Calculated properties

Formula	Symmetry	Case	Theory	Cleaving energy [J m-2]
SnPtSe₄	P2/m, #10	2D sheet, 1 monolayer	PBE+D3(BJ)	0.49